Computed values

With r2SCAN+rVV10, we obtain for RbUSe2F (P21/m) a minimum uranium–fluorine bond distance d_min of 2.10 angstrom, a minimum rubidium–fluorine bond distance d_min of 2.75 angstrom and a minimum uranium–selenium bond distance d_min of 2.80 angstrom.
Calculations on hcp thallium metal with DFT-r2SCAN yield a first-neighbor distance r(Tl–Tl) of 3.45 angstrom.
With r2SCAN+rVV10, we obtain for CsNaAgCl3 (P21/m) a minimum silver–chlorine bond distance d_min of 2.54 angstrom, a minimum sodium–chlorine bond distance d_min of 2.69 angstrom and a minimum cesium–chlorine bond distance d_min of 3.36 angstrom.
Calculations on ScVIr₂Sb₂ (Pmn2₁) with DFT-r2SCAN yield a minimum vanadium–iridium bond distance d_min of 2.43 angstrom, a minimum iridium–antimony bond distance d_min of 2.60 angstrom and a minimum scandium–iridium bond distance d_min of 2.72 angstrom.
Calculations on Na2CuRhF8 (P-1) with DFT-r2SCAN yield a minimum copper–fluorine bond distance d_min of 1.82 angstrom, a minimum rhodium–fluorine bond distance d_min of 1.89 angstrom and a minimum sodium–fluorine bond distance d_min of 2.21 angstrom.
Calculations on HfTa₂Sb (Cmcm) with DFT-r2SCAN yield a minimum tantalum–antimony bond distance d_min of 2.83 angstrom, a first-neighbor distance r(Ta–Ta) of 2.88 angstrom and a minimum hafnium–antimony bond distance d_min of 2.90 angstrom.
With r2SCAN+rVV10, we obtain for C₆H₄N₂O₂S (P2₁/c) a minimum hydrogen–nitrogen bond distance d_min of 1.03 angstrom, a minimum carbon–hydrogen bond distance d_min of 1.08 angstrom, a minimum carbon–nitrogen bond distance d_min of 1.30 angstrom, a minimum carbon–oxygen bond distance d_min of 1.36 angstrom and a minimum carbon–sulfur bond distance d_min of 1.65 angstrom.
With DFT-r2SCAN, we obtain for V₃Fe₄Zn (R3̄m) a minimum vanadium–iron bond distance d_min of 2.46 angstrom and a minimum iron–zinc bond distance d_min of 2.57 angstrom.
With DFT-r2SCAN, we obtain for Ti₉Nb₄Al₁₁ (Cmmm) a minimum titanium–niobium bond distance d_min of 2.70 angstrom, a first-neighbor distance r(Al–Al) of 2.76 angstrom and a first-neighbor distance r(Ti–Ti) of 2.79 angstrom.
Calculations on CoGa₂ (I4/mmm) with DFT-r2SCAN yield a minimum cobalt–gallium bond distance d_min of 2.38 angstrom.
Calculations on Ti₂Ru₅GaB₂ (P4/mbm) with DFT-r2SCAN yield a minimum ruthenium–boron bond distance d_min of 2.15 angstrom, a minimum ruthenium–gallium bond distance d_min of 2.54 angstrom and a minimum titanium–boron bond distance d_min of 2.58 angstrom.
With DFT-r2SCAN, we obtain for TiNi₂Ru (P4/mmm) a first-neighbor distance r(Ni–Ni) of 2.56 angstrom and a minimum titanium–ruthenium bond distance d_min of 2.56 angstrom.
Calculations on Gd2MoO6 (I-42m) with DFT-r2SCAN yield a minimum molybdenum–oxygen bond distance d_min of 1.76 angstrom and a minimum gadolinium–oxygen bond distance d_min of 2.31 angstrom.
Calculations on Cs2SrP2O6 (R-3m) with DFT-r2SCAN yield a minimum phosphorus–oxygen bond distance d_min of 1.54 angstrom, a minimum strontium–oxygen bond distance d_min of 2.52 angstrom and a minimum cesium–oxygen bond distance d_min of 3.14 angstrom.
With DFT-r2SCAN, we obtain for AgGa₂Al₆ (C2/c) a minimum silver–aluminum bond distance d_min of 2.60 angstrom, a first-neighbor distance r(Ga–Ga) of 2.64 angstrom and a minimum gallium–aluminum bond distance d_min of 2.68 angstrom.
Calculations on YCo₂Al₂ (I4/mmm) with DFT-r2SCAN yield a first-neighbor distance r(Co–Co) of 2.17 angstrom, a minimum cobalt–aluminum bond distance d_min of 2.45 angstrom and a minimum yttrium–cobalt bond distance d_min of 3.05 angstrom.
With DFT-r2SCAN, we obtain for Sc8SiAs3Te4 (R-3m) a minimum scandium–silicon bond distance d_min of 2.68 angstrom, a minimum scandium–arsenic bond distance d_min of 2.71 angstrom and a minimum scandium–tellurium bond distance d_min of 2.97 angstrom.
With DFT-r2SCAN, we obtain for BiAlCrO₆ (P4₂nm) a minimum aluminum–oxygen bond distance d_min of 1.89 angstrom, a minimum chromium–oxygen bond distance d_min of 1.90 angstrom and a minimum bismuth–oxygen bond distance d_min of 2.07 angstrom.
Calculations on Y₄NSeS₂ (P2/m) with DFT-r2SCAN yield a minimum yttrium–nitrogen bond distance d_min of 2.47 angstrom, a minimum yttrium–sulfur bond distance d_min of 2.67 angstrom and a minimum yttrium–selenium bond distance d_min of 2.81 angstrom.
Calculations on KFeTc₂O₈ (C2/m) with r2SCAN+U yield a minimum technetium–oxygen bond distance d_min of 1.72 angstrom, a minimum iron–oxygen bond distance d_min of 2.04 angstrom and a minimum potassium–oxygen bond distance d_min of 2.79 angstrom.
Calculations on CaYMo₂O₈ (I4̄) with r2SCAN+U yield a minimum molybdenum–oxygen bond distance d_min of 1.78 angstrom, a minimum yttrium–oxygen bond distance d_min of 2.30 angstrom and a minimum calcium–oxygen bond distance d_min of 2.42 angstrom.
With DFT-r2SCAN, we obtain for Sr₄CuRh₂O₉ (C2) a minimum rhodium–oxygen bond distance d_min of 1.89 angstrom, a minimum copper–oxygen bond distance d_min of 1.92 angstrom and a minimum strontium–oxygen bond distance d_min of 2.43 angstrom.
With DFT-r2SCAN, we obtain for K₃PrSb₂O₆ (P3̄m1) a minimum antimony–oxygen bond distance d_min of 1.93 angstrom, a minimum praseodymium–oxygen bond distance d_min of 2.37 angstrom and a minimum potassium–oxygen bond distance d_min of 2.87 angstrom.
With r2SCAN+rVV10, we obtain for Tl2IrBr2Cl4 (C2/m) a minimum iridium–chlorine bond distance d_min of 2.32 angstrom, a minimum iridium–bromine bond distance d_min of 2.46 angstrom and a minimum thallium–chlorine bond distance d_min of 3.35 angstrom.